DFT results

Compound, System, Theory, Remark, Valence band maximum below the vacuum level [eV]
Zn2PBr, "sheet, two layers, parallel, Br over Br", RPBE, doubtful, 4.22
BiSbSe2Te, "sheet, two layers, parallel, Se over Se", DFT-LDA, doubtful, 5.67
GaSe, "sheet, two layers, turned 180°, Se over Ga", r2SCAN meta-GGA, -, 5.75
InGaS2, "sheet, two layers, parallel, S over a hollow", PBE+D3(BJ), doubtful, 5.68
indium monosulfide, "free-standing 2D crystal, 2L, θ = 180°, S-over-hollow registry", BLYP, -, 5.87
MoSeTe, free-standing 2D crystal, r2SCAN meta-GGA, doubtful, 5.68
platinum diselenide, "free-standing 2D crystal, bilayer, 0° twist, Se atop Se", HSE06@PBE, -, 5.68
hafnium diselenide, "free-standing 2D crystal, bilayer, 0° twist, Se atop Se", DFT-LDA, -, 5.68
InGaSSe, "free-standing 2D crystal, 2L, θ = 180°, Se-over-hollow registry", revPBE+D3(BJ), -, 5.73
lead(II) bromide, "free-standing 2D crystal, 180°-twisted bilayer, Br-on-Pb stacking", optB88-vdW, -, 7.18
bismuth(III) sulfide, "free-standing 2D crystal, bilayer, parallel stacking, S above subsurface S", revPBE+D3(BJ), -, 5.95
zirconium nitride bromide, "free-standing 2D crystal, bilayer, parallel stacking, Br over N", DFT-LDA, -, 6.43
GeC, "sheet, two layers, parallel, C over a hollow", DFT (PBE), doubtful, 4.93
tin diselenide, "free-standing 2D crystal, bilayer, parallel stacking, Se above subsurface Se", DFT-LDA, -, 6.08
HfSSe, "free-standing 2D crystal, bilayer, parallel stacking, S over Hf", DFT (PBEsol), doubtful, 5.71
molybdenum diselenide, free-standing 2D crystal, PBE+D3(BJ), -, 5.29
CoBr2, sheet, HSEsol, "doubtful: the run may have ended in a false, metastable or unconverged electronic or spin state", 7.27
tungsten ditelluride, "free-standing 2D crystal, 2L, θ = 180°, Te-over-hollow registry", HSE06 hybrid DFT, -, 5.03
tungsten disulfide, "free-standing 2D crystal, 2L, θ = 180°, S atop S", r2SCAN+rVV10+SOC, -, 5.68
WSeTe, free-standing 2D crystal, vdW-DF-cx, doubtful, 4.71
ordered In₀.₅Ga₀.₅Te, "free-standing 2D crystal, 180°-twisted bilayer, Te-on-In stacking", SCAN, doubtful, 5.30
ordered GaSe₀.₅S₀.₅, "free-standing 2D crystal, bilayer, parallel stacking, S over Se", PBEsol+D3, doubtful, 5.48
ordered InSe₀.₅S₀.₅, "free-standing 2D crystal, 180°-twisted bilayer, Se-on-In stacking", HSE06@PBE, doubtful, 6.50
Bi2Se3, sheet, DFT-LDA, -, 5.96